First-principles data

SG4 gives Zr3Ti2VPd2 (C2) a calculated band-gap energy of 0.00 eV.

HSE06 predicts that Tl2ZnSnSe4 (I-42m) has a calculated band-gap energy of 1.14 eV.

LDA gives Mg2NiO4 (Cmmm) (fixed Mg2PdO4 cell) a calculated band-gap energy of 0.95 eV.

HSE06 gives LaFeGa5 (P4/mmm) (remark: not the ground state; doubtful) a calculated band-gap energy of 0.00 eV.

MS2 gives HfNb2Si2C5 (P3m1) a calculated band-gap energy of 0.00 eV.

HSE12s gives Pt3Se4 (C2/m) a calculated band-gap energy of 0.00 eV.

GW (G0W0@r²SCAN) predicts that Cs2SeO3 (P321) has a calculated band-gap energy of 6.56 eV.

HSE06 gives Pb3SeOI2 (Cm) a calculated band-gap energy of 2.12 eV.

revM06 gives C6H6N2O4S (Cc) (+1.5% shear strain between [001] and [010]) a calculated band-gap energy of 5.73 eV.

WC gives In3Al4AsBi6 (R3m) (+1.6% uniaxial strain along [0001], other dimensions held) a calculated band-gap energy of 0.00 eV.

r²SCAN+SOC gives Y2Ir6B (Fm-3m) a calculated band-gap energy of 0.00 eV.

HSE06 predicts that Fe5Sn2Si (Cmmm) (+3% uniaxial strain along [010], other dimensions held) (remark: not the ground state) has a calculated band-gap energy of 0.00 eV.